According to r2SCAN meta-GGA, GdPdSb in No. 186 has a magnetic moment of 0.00 μB per atom.
At the r2SCAN meta-GGA level, Ag<sub>4</sub>Au<sub>4</sub>In in No. 139 shows a reflectivity for light of wavelength 450 nm of 59 %, a reflectivity for light of wavelength 550 nm of 83 %, a reflectivity for light of wavelength 633 nm of 89 % and a reflectivity for light of wavelength 650 nm of 90 %.
According to HSE06 hybrid DFT, InAlSb2 in P-4m2 has a calculated energy band gap of 1.27 eV.
According to r2SCAN meta-GGA, Sc<sub>3</sub>Pt<sub>2</sub>Ga<sub>3</sub> in No. 189 has a mean Bader effective charge Q<sub>B</sub> of Sc of 1.61 e, a mean Bader effective charge Q<sub>B</sub> of Pt of -1.77 e and a mean Bader effective charge Q<sub>B</sub> of Ga of -0.43 e.